Computed values

HSE06 predicts that an interstitial vanadium atom in Ge (at the measured lattice, charge +1, spin 2, about Td symmetry, nucleus: Ge with 4 Ge at 2.45 to 2.51 Å and 1 V at 2.85 Å, 2.85 Å from the atom with the most spin, mean of 6 alike) (remark: a mean over unlike nuclei or directions; the isotropic part lacks core polarization) has a ⁷³Ge A-tensor principal component with the smallest absolute value of 0.80 MHz, an intermediate-magnitude principal value of the ⁷³Ge hyperfine tensor of 1.32 MHz and a principal component of A(⁷³Ge) with the largest absolute value of -1.56 MHz.
HSE06 gives Tc_Ge in rutile GeO2 (charge -1, spin 1, about D2h symmetry, nucleus: Ge with 6 O at 1.85 to 1.93 Å, 3.42 Å from the atom with the most spin, mean of 4 alike) (remark: rough, as it's sensitive to the k-mesh; the isotropic part lacks core polarization) a ⁷³Ge A-tensor principal component with the smallest absolute value of 2.34 MHz, an intermediate-magnitude principal value of the ⁷³Ge hyperfine tensor of 2.45 MHz and a principal component of A(⁷³Ge) with the largest absolute value of 2.54 MHz.
HSE06 predicts that the Ge_Al–Ge_Al complex in AlN (charge +1, spin 1/2, about Cs symmetry, nucleus: Ge with 4 N at 1.94 to 2.20 Å, part of the defect and with the most spin) (remark: this charge is never the stable one; the isotropic part lacks core polarization) has a ⁷³Ge A-tensor principal component with the smallest absolute value of -769 MHz, an intermediate-magnitude principal value of the ⁷³Ge hyperfine tensor of -771 MHz and a principal component of A(⁷³Ge) with the largest absolute value of -790 MHz.
HSE06 gives the V_O–Ge_La complex in A-La2O3 (charge 0, spin 1/2, on the O site with 4 La at a mean 2.39 Å, about Cs symmetry, nucleus: Ge with 2 O at 1.91 Å, part of the defect and with the most spin) (remark: this charge is never the stable one; the isotropic part lacks core polarization) a ⁷³Ge A-tensor principal component with the smallest absolute value of 23.8 MHz, an intermediate-magnitude principal value of the ⁷³Ge hyperfine tensor of 26.3 MHz and a principal component of A(⁷³Ge) with the largest absolute value of -48.4 MHz.
HSE06 gives Fe on Ga's site next to Ge on Ga's site in beta-Ga2O3 (space group C2/m) (charge 0, spin 2, on the Ga site with 4 O at a mean 1.84 Å and the Ga site with 6 O at a mean 2.00 Å, about C1 symmetry, nucleus: Ge with 4 O at 1.73 to 1.78 Å, part of the defect, 3.32 Å from the atom with the most spin) (remark: the isotropic part lacks core polarization) a ⁷³Ge A-tensor principal component with the smallest absolute value of -0.22 MHz, an intermediate-magnitude principal value of the ⁷³Ge hyperfine tensor of -0.35 MHz and a principal component of A(⁷³Ge) with the largest absolute value of -0.44 MHz.